Within LAK on r2SCAN geometries, a Zn atom (bonded to 4 O; 3.21 Å from the defect) at interstitial H (charge +1; as a hydroxyl; nearest metals Ga at 2.3 Å, In at 2.7 Å, In at 2.7 Å, In at 2.9 Å and In at 2.9 Å) in amorphous In-Ga-Zn-O (In:Ga:Zn = 3:1:2) (remark: such values missed their lab check; a learned potential made the glass; includes a lasting rearrangement of the glass) is found to have a C_Q(⁶⁷Zn) of -22.8 MHz.
Within r2SCAN on HSE06 geometries, $\mathrm{Si_{Hf}}$–$\mathrm{In_{Hf}}$ in monoclinic HfO$_2$ (charge 0, spin 1/2, about C1 symmetry, nucleus: O with 1 Si at 1.83 Å and 2 Hf at 2.11 Å, 2.48 Å from the atom with the most spin) (remark: a lower, rearranged state exists; in a test radical the isotropic part was over 25% off the all-electron value) is found to have a ¹⁷O A$_{iso}$ of -4.03 MHz and an anisotropic ¹⁷O hyperfine coupling constant b (A∥ = a + 2b) of -4.10 MHz.
An O atom (bonded to 1 In and 3 Zn; 2.59 Å from the defect) at interstitial H (charge -1; as H on metal; nearest metals Zn at 1.7 Å, Zn at 1.8 Å, Zn at 2.9 Å, Zn at 2.9 Å and In at 3.1 Å) in amorphous In-Ga-Zn-O (In:Ga:Zn = 5:1:6) was studied in r2SCAN (remark: such values missed their lab check; a learned potential made the glass; usually not the lowest form at this charge), where its ¹⁷O QCC (C_Q) equals 1.72 MHz and its asymmetry parameter η of the electric field gradient tensor equals 0.80.
Within rev-vdW-DF2, Sn_3/ML-MoSe$_2$ (ML = monolayer) (lowest-energy structure found, unreacted with the surface) (remark: the same calculation in r2SCAN+rVV10 missed its lab check) is found to have a per-atom dissociation energy of the supported cluster into isolated adatoms of 1.17 eV and an energy to remove one atom from the cluster as an isolated adatom of 1.77 eV.